Within DFT-r2SCAN, trigonal AlSiCN (space group P3m1) is found to have a static dielectric constant ε0 of 9.4.
orthorhombic GaAsO4 (space group C2221) was studied in r²SCANh, where its static dielectric constant ε0 equals 5.1.